Simulation summary

- non-crystalline HfO2 carrying 6.7 fluorine atoms per nm² of surface, C atom (bonded to 3 H and N; one of 8 alike) of intact adsorbed Hf(NMe2)4, coverage 0.84 per nm²: PBEsol ΔSCF on r2SCAN+rVV10 geometries (remark: its lab check passed, but had no case like this; one small patch, and a learned potential made the glass; the surface is metastable, as it has a lower form) BE(C 1s) relative to E_vac of the surface prior to adsorption (single-line experimental calibration) 291.49 eV
- Ir(111)-(2×2) with 0.25 ML of O in fcc sites, C atom (in C4H12N2Si; bonded to 3 H and N; one of 4 alike) of reacted SiH2(NMe2)2 (split into C4H12N2Si (on Ir and O), H (on O) and H (on Ir)), coverage 0.98 per nm²: r2SCAN ΔSCF on r2SCAN+rVV10 geometries (remark: its lab check passed, but had no case like this; other products may be lower; the hole is probably overscreened in this small cell) C 1s BE (vs. E_F, one-point calibration to experiment) 285.81 eV
- pristine Cu(111), C atom (bonded to 2 H and 2 C; one of 2 alike) of intact adsorbed (1,3-cyclohexadiene)(methylcyclopentadienyl)iridium, coverage 0.67 per nm²: RPBE ΔSCF on r2SCAN+rVV10 geometries (remark: its lab check passed, but had no case like this; partly dissociated, with a bond stretched by over 18%; a charge-transfer final state, so the main line may lie higher) C 1s BE (vs. E_F, one-point calibration to experiment) 285.12 eV
- α-cristobalite SiO2(101) surface with 4.9 single silanol groups per nm², C atom (in C7H17HfN2O2; bonded to 2 H, N and C; one of 2 alike) of the adsorbed product of the step O-Hf(NEtMe)3* + HCOOH → O-Hf(NEtMe)2(O2CH)* + HNEtMe (earlier: Hf(NEtMe)4 binds at O-H and loses NEtMe as HNEtMe), coverage 0.61 per nm²: PBEsol ΔSCF on r2SCAN+rVV10 geometries (remark: its lab check passed, but had no case like this; the product may have lower forms) BE(C 1s) relative to E_vac of the surface prior to adsorption (single-line experimental calibration) 290.86 eV
- pristine wurtzite ZnO(10-10), C atom (in C3H7O; bonded to 3 H and C; one of 2 alike) of the adsorbed product of the step Ti(OiPr)4 → Ti(OiPr)3* + OiPr*, coverage 0.75 per nm²: r2SCAN ΔSCF on r2SCAN+rVV10 geometries (remark: its lab check passed, but had no case like this; the product may have lower forms) BE(C 1s) relative to E_vac of the surface prior to adsorption (single-line experimental calibration) 289.84 eV
- hydroxylated α-Al2O3(0001) slab carrying 15.3 bridging OH groups per square nanometer of surface, C atom (in C2H6AlO; bonded to 3 H and Al) of the adsorbed product of the step O-AlMe2* + H2O2 → O-AlMe(OMe)* + H2O (earlier: AlMe3 monomer binds at O-H and loses Me as CH4), coverage 0.73 per nm²: r2SCAN ΔSCF on r2SCAN+rVV10 geometries (remark: its lab check passed, but had no case like this; the product may have lower forms) BE(C 1s) relative to E_vac of the surface prior to adsorption (single-line experimental calibration) 287.77 eV
- pristine W(110), C atom (bonded to H, 2 C and Co; one of 5 alike) of intact adsorbed CoCp(CO)2, coverage 0.88 per nm²: PBEsol ΔSCF on r2SCAN+rVV10 geometries (remark: its lab check passed, but had no case like this; at best metastable, as a reacted form is lower) C 1s BE (vs. E_F, one-point calibration to experiment) 284.60 eV
- β-Si3N4(0001) with 6.0 NH2 and 6.0 NH per nm², C atom (in a molecule with no bond to the surface; bonded to 3 C and Ru; one of 3 alike) of intact adsorbed (2,4-dimethylpentadienyl)(ethylcyclopentadienyl)ruthenium, coverage 0.67 per nm²: r2SCAN ΔSCF on r2SCAN+rVV10 geometries (remark: its lab check passed, but had no case like this) BE(C 1s) relative to E_vac of the surface prior to adsorption (single-line experimental calibration) 289.64 eV
- Ru(0001), with a quarter layer of O in hcp hollows (2×2), C atom (bonded to 3 H and O) of intact adsorbed Hf(MeCp)2Me(OMe), coverage 0.57 per nm²: PBEsol ΔSCF on r2SCAN+rVV10 geometries (remark: its lab check passed, but had no case like this; at best metastable, as a reacted form is lower) C 1s BE (vs. E_F, one-point calibration to experiment) 285.46 eV
- clean GaN(10-10), C atom (bonded to O and Mo, and to N of the surface) of intact adsorbed Mo(CO)6, coverage 1.01 per nm²: PBEsol ΔSCF on r2SCAN+rVV10 geometries (remark: its lab check passed, but had no case like this; less sure, as electrons probably drifted into a level that the hole pulls down) BE(C 1s) relative to E_vac of the surface prior to adsorption (single-line experimental calibration) 291.78 eV
- hydroxylated monoclinic ZrO2(-111), with 4.5 bridging OH per nm², C atom (bonded to 3 H and N; the lower in binding energy of 2 such) of intact adsorbed 1,3-dimethylimidazol-2-ylidene, coverage 0.75 per nm²: HSE06 ΔSCF on r2SCAN+rVV10 geometries (remark: its lab check passed, but had no case like this; a bond of the surface opens) BE(C 1s) relative to E_vac of the surface prior to adsorption (single-line experimental calibration) 290.94 eV
- adsorbate-free cubic-phase TaN(100) with structural distortion, C atom (bonded to 3 H and C; one of 4 alike) of intact adsorbed Hf(NEtMe)4, coverage 0.65 per nm²: RPBE ΔSCF on r2SCAN+rVV10 geometries (remark: its lab check passed, but had no case like this; the thin slab distorts; the surface is metastable, as it has a lower form; the slab is probably too thin, so it may be 0.4 eV off; the hole is probably overscreened in this small cell; a charge-transfer final state, so the main line may lie higher) C 1s BE (vs. E_F, one-point calibration to experiment) 286.34 eV
- Si0.5Ge0.5(100)-(2×1), with one Cl on each dimer atom, C atom (in C4H10Al; bonded to 2 H, C and Al; one of 2 alike) of reacted AlEt3 (split into C4H10AlCl (with Cl from the slab, with no bond to the surface) and C2H5 (on Si)), coverage 0.82 per nm²: r2SCAN ΔSCF on r2SCAN+rVV10 geometries (remark: its lab check passed, but had no case like this; one random arrangement of the alloy; other products may be lower) BE(C 1s) relative to E_vac of the surface prior to adsorption (single-line experimental calibration) 288.35 eV
- bare NiSi(010), in the setting Pnma, whose b is the shortest axis, C atom (bonded to 2 H, O and C; one of 4 alike) of intact adsorbed Si(OEt)4, coverage 0.44 per nm²: PBEsol ΔSCF on r2SCAN+rVV10 geometries (remark: its lab check passed, but had no case like this; the thin slab distorts; the surface is metastable, as it has a lower form) C 1s BE (vs. E_F, one-point calibration to experiment) 287.22 eV
- clean AlN(10-10), C atom (in C6O5W; bonded to W, and to N of the surface) of reacted W(CO)6 (split into C6O5W (on Al and N) and O (on Al)), coverage 1.08 per nm²: HSE06 ΔSCF on r2SCAN+rVV10 geometries (remark: its lab check passed, but had no case like this; other products may be lower; less sure, as electrons probably drifted into a level that the hole pulls down) BE(C 1s) relative to E_vac of the surface prior to adsorption (single-line experimental calibration) 290.69 eV
- hydroxylated rutile SnO2(110), with 4.7 terminal OH and 4.7 bridging OH per nm², C atom (in C2H6GaO; bonded to 3 H and C) of the adsorbed product of the step O-GaEt2* + H2O → O-GaEt(OH)* + C2H6 (earlier: GaEt3 binds at O-H and loses Et as C2H6), coverage 0.78 per nm²: PBEsol ΔSCF on r2SCAN+rVV10 geometries (remark: its lab check passed, but had no case like this; the product may have lower forms) BE(C 1s) relative to E_vac of the surface prior to adsorption (single-line experimental calibration) 289.75 eV